Computed values

crystal & system & functional & remark & C_Q (e²qQ/h) of ¹⁷O [MHz] \\
\hline
low-density amorphous structure of InGaZnO₄ at 5.24 grams per cubic centimetre & O atom (bonded to 1 In, 1 Ga and 1 Zn at 1.79 to 2.11 Å), defect-free, quenched sample 7 & HSE06 on r²SCAN geometries & such values missed their lab check; a learned potential made the glass & 5.79 \\